Calculations on H1 Ho1 O1 (space group F-43m) with r²SCAN yield a minimum holmium–hydrogen bond distance d_min of 2.27 Å and a minimum holmium–oxygen bond distance d_min of 2.27 Å. With r²SCAN shifted to the HSE06 gap, we obtain for Li6BeO4 (space group P63mc) an optical absorption edge at 1 μm⁻¹ (direct transitions only) of 6.88 eV, a calculated absorption threshold measured from the band-gap energy of 0.09 eV, an optical absorption edge at 10 μm⁻¹ (direct transitions only) of 7.37 eV, a direct optical absorption coefficient α at λ = 589 nm of 0.00 per μm and a theoretical maximum power conversion efficiency of a 0.5 μm thick solar cell from direct absorption of 0.0 %. With r²SCAN+rVV10, we obtain for KScGeS4 (space group P21/m) an avg. Bader vol. (K) of 21.5 Å³, an avg. Bader vol. (Sc) of 10.8 Å³, an avg. Bader vol. (Ge) of 11.8 Å³ and an avg. Bader vol. (S) of 30.3 Å³. Calculations on Ag1 Br6 Cs1 La1 (space group C2) with r²SCAN+rVV10 yield an average Bader charge of Cs of 0.87 e, an average Bader charge of Ag of 0.66 e, an average Bader charge of La of 2.02 e and an average Bader charge of Br of -0.59 e.